[RPBE-D3//r2SCAN+rVV10] SiMe2(NMe2)2 adsorbed on diamond(100)-(2×1), with one H on each dimer atom, coverage 0.99 per nm², intact (remark: not checked against measurements): adsorption energy (negative if bound) = -0.50 eV
[HSE06-D3//r2SCAN+rVV10] HF adsorbed on fluorinated bixbyite In2O3(111) with 3.4 bridging F per nm², intact molecule, surface coverage 0.56 nm^-2 (remark: not checked against measurements; partly dissociated, with a bond stretched by over 18%; at best metastable, as a reacted form is lower in r2SCAN+rVV10; a bond of the surface opens): adsorption energy (negative if bound) = -1.09 eV
[HSE06-D3//r2SCAN+rVV10] Te(SiMe3)2 adsorbed on α-cristobalite SiO2(101) with 4.9 single silanols per nm², coverage 0.61 per nm², intact (remark: the same calculation in r2SCAN+rVV10 missed its lab check): adsorption energy (negative if bound) = -1.05 eV
[RPBE//rev-vdW-DF2] Si2Cl6(ads) on hex. MoSi2(10-11) (Si-term.) (remark: the same calculation in rev-vdW-DF2 missed its lab check): adsorption energy (negative if bound) = 0.34 eV, formation energy (against HCl(g), SiH4(g) and H2(g)) = -3.68 eV